Calculated properties

HSEsol predicts that the (100) face of CaO₄Sb [P1̄] (film 15.4 angstroms in thickness) has a valence band maximum below the vacuum level of 7.8 eV.
MGGAC predicts that the (110) face of Cs₂H₆IrK [Fm3̄m] (film 9.3 angstroms in thickness) has a valence band maximum below the vacuum level of 3.6 eV.
PBEsol predicts that the (112̄0) face of BaO₆RuV [P312] (film 5.1 angstroms in thickness) (remark: not the ground state) has a valence band maximum below the vacuum level of 5.6 eV.
r²SCAN predicts that the (100) face of Be₂N₂Sr [I4/mcm] (film 5.6 angstroms in thickness) has a valence band maximum below the vacuum level of 4.3 eV.
PBEsol gives the (001) face of N₃Sr₂V [C2/c] (film 18.3 angstroms in thickness) a valence band maximum below the vacuum level of 4.0 eV.
r²SCAN gives the (010) surface of GaAlBAs3 [Cm] (3.8 Å film) a valence band maximum below the vacuum level of 5.6 eV.
HSE06 predicts that the (010) face of Cd₃PbSe₂Te₂ [Amm2] (film 5.0 angstroms in thickness) has a valence band maximum below the vacuum level of 5.5 eV.
PBEsol gives the (112̄0) face of CsLa₂O₄Rb [P6̄m2] (film 9.3 angstroms in thickness) a valence band maximum below the vacuum level of 2.6 eV.
LDA predicts that the (100) face of GeO₃Zn [Pnma] (film 10.1 angstroms in thickness) has a valence band maximum below the vacuum level of 7.0 eV.
PBEsol gives the (100) face of CsRbSbTl [Imm2] (film 4.6 angstroms in thickness) a valence band maximum below the vacuum level of 2.1 eV.
HSEsol+SOC gives the (010) surface of BaO3 [Aea2] (14.3 Å film) a valence band maximum below the vacuum level of 5.3 eV.
OFR2 gives the (010) face of Cd₃SSe₂ [Cc] (film 19.1 angstroms in thickness) a valence band maximum below the vacuum level of 5.7 eV.
HSE06 predicts that the (100) face of AsSr [Immm] (film 11.4 angstroms in thickness) has a valence band maximum below the vacuum level of 3.1 eV.
vdW-DF2 gives the (112̄0) face of Cd₂In₂O₅ [R3m] (film 3.5 angstroms in thickness) a valence band maximum below the vacuum level of 6.2 eV.
HSE06 gives the (112̄0) face of AuBa₂P [R3m] (film 9.1 angstroms in thickness) a valence band maximum below the vacuum level of 2.9 eV.
mBEEF gives the (112̄0) face of Cd₃MgSTe₃ [P3m1] (film 4.5 angstroms in thickness) a valence band maximum below the vacuum level of 6.1 eV.